Calculated properties

Y5Sb4Te (I4/mmm) / r²SCAN+rVV10 / reflectance at a wavelength of 450 nm: 37 % / reflectance at a wavelength of 550 nm: 38 % / reflectance at a wavelength of 633 nm: 38 % / reflectance at a wavelength of 650 nm: 38 %
Cu2Se (C2/m) / r²SCAN+rVV10 / reflectance at a wavelength of 450 nm: 36 % / reflectance at a wavelength of 550 nm: 41 % / reflectance at a wavelength of 633 nm: 46 % / reflectance at a wavelength of 650 nm: 46 %